Simulation summary

amorphous In-Ga oxide (In:Ga = 1:5), O atom (neighbours Ga at 1.84 Å (which has 4 O), Ga at 1.88 Å (4 O), In at 2.26 Å (6 O); 3.8 Å from the defect) at an O vacancy holding one H (charge +1; as H on metal; the missing O was bonded to 3 Ga; nearest metals Ga at 1.5 Å, Ga at 1.9 Å, Ga at 3.4 Å, Ga at 3.6 Å and Ga at 3.6 Å) by r²SCAN (remark: such values missed their lab check; a learned potential made the glass; includes a lasting rearrangement of the glass; the sign means little, as η is near 1) -> C_Q (e²qQ/h) of ¹⁷O 3.98 MHz, EFG asymmetry parameter η 0.98
amorphous oxide of In and Ga in the atomic ratio 1:2, O atom (bonded to 1 In and 2 Ga; 3.01 Å from the defect) at interstitial H (charge +1; as a hydroxyl; nearest metals Ga at 2.4 Å, In at 2.6 Å, In at 2.7 Å, In at 3.0 Å and Ga at 3.1 Å) by r²SCAN (remark: such values missed their lab check; a learned potential made the glass) -> C_Q (e²qQ/h) of ¹⁷O 4.63 MHz, EFG asymmetry parameter η 0.64
amorphous mixed oxide of indium, gallium and zinc in the atomic proportions 2:3:1, O atom (bonded to 1 In and 2 Ga at 1.85 to 2.21 Å), defect-free, melt-quenched sample 8 by r²SCAN (remark: such values missed their lab check; a learned potential made the glass) -> C_Q (e²qQ/h) of ¹⁷O 4.01 MHz, EFG asymmetry parameter η 0.85
amorphous In-Ga oxide (In:Ga = 2:1), O atom (bonded to 2 In and 1 Ga at 1.77 to 2.11 Å), defect-free, quenched sample 4 by HSE06 on r2SCAN geometries (remark: such values missed their lab check; a learned potential made the glass; the sign means little, as η is near 1) -> C_Q (e²qQ/h) of ¹⁷O 5.26 MHz